When MAX-phase GaTi2N is calculated with r2SCAN, the formation energy from the elements is -1.33 eV atom⁻¹.
When a neutral tellurium-site vacancy (site 1 of 3) in In8Te3Se2S3 (Cm) (48 atoms per supercell, pure elements as reference) is calculated with PBEsol, the formation energy E_f is 0.69 eV.